Q: What does r2SCAN+U give for the (101) Ruddlesden-Popper Sr3Fe2O6 surface (outermost layer FeO, subsurface O)?
A: The site-projected magnetic moment of the outermost Fe atoms is 3.66 μB.

Q: What does r2SCAN give for the (001) Fe1 Ge2 La1 Rh1 surface (I-4m2) (outermost layer half a layer of La, subsurface Ge)?
A: The site-projected magnetic moment of the outermost Fe atoms is 2.62 μB.

Task: estimate the r2SCAN+U result for the (100) B2 Co1 O4 surface (C2/c) (outermost layer B, subsurface 2 O).
Answer: site-projected magnetic moment of the outermost Co atoms 2.59 μB

Q: What does r2SCAN give for the (100) La surface (Im-3m) (outermost layer La, subsurface La)?
A: The site-projected magnetic moment of the outermost La atoms is 0.45 μB.

Q: What does r2SCAN+U give for the (100) surface of pyroxmangite (MnSiO3) (P-1) (ending in O (out of MnO3) over Mn (out of MnO), O (out of MnO), MnO2 (out of MnO3) and Si)?
A: The site-projected magnetic moment of the outermost Mn atoms is 3.85 μB.

Q: What does r2SCAN give for the (110) B1 Co6 Ti2 surface (Fm-3m) (outermost layer 2 Co, subsurface Ti2Co2B)?
A: The site-projected magnetic moment of the outermost Co atoms is 1.73 μB and the site-projected magnetic moment of the outermost Ti atoms is 0.66 μB.

Q: What does r2SCAN+U give for the (11-20) hexagonal K2MnF6 surface (outermost layer 2 F, subsurface K2MnF2)?
A: The site-projected magnetic moment of the outermost Mn atoms is 2.46 μB.

Task: estimate the r2SCAN result for the (100) Ag1 F6 Pd1 surface (P-1) (outermost layer F, subsurface 2 F).
Answer: site-projected magnetic moment of the outermost Ag atoms 0.53 μB

Q: What does r2SCAN give for the (010) Fe3 Pd2 Pt1 surface (Cmmm) (outermost layer FePd, subsurface FePt)?
A: The site-projected magnetic moment of the outermost Pd atoms is 0.31 μB, the site-projected magnetic moment of the outermost Fe atoms is 3.36 μB and the site-projected magnetic moment of the outermost Pt atoms is 0.43 μB.

Task: estimate the r2SCAN result for the (10-11) surface of EuAl2Ge2 (P-3m1) (ending in Al over Ge).
Answer: site-projected magnetic moment of the outermost Eu atoms 6.83 μB

Task: estimate the r2SCAN result for the (100) Gd1 Pd2 Si1 surface (Pnma) (outermost layer Gd, subsurface Si).
Answer: site-projected magnetic moment of the outermost Gd atoms 7.08 μB

Q: What does r2SCAN give for the (0001) Cd2 Gd1 surface (P6/mmm) (outermost layer half a layer of Gd, subsurface 2 Cd)?
A: The site-projected magnetic moment of the outermost Gd atoms is 7.44 μB.

Q: What does r2SCAN give for the (301) Co1 Ni8 surface (I4/mmm) (outermost layer Co1 Ni8, subsurface Co1 Ni8)?
A: The site-projected magnetic moment of the outermost Ni atoms is 0.85 μB and the site-projected magnetic moment of the outermost Co atoms is 2.06 μB.

Q: What does r2SCAN give for the (001) B6 Gd2 Re3 surface (C2/c) (outermost layer half a layer of Re, subsurface Gd)?
A: The site-projected magnetic moment of the outermost Gd atoms is 7.07 μB.

Task: estimate the r2SCAN result for the (111) surface of B2 MnZn (Pm-3m) (ending in half a plane of Zn over Mn).
Answer: site-projected magnetic moment of the outermost Mn atoms 4.03 μB

Task: estimate the r2SCAN result for the (10-10) surface of CeZnIn (P63/mmc) (ending in ZnIn over 2 Ce).
Answer: site-projected magnetic moment of the outermost Ce atoms 1.23 μB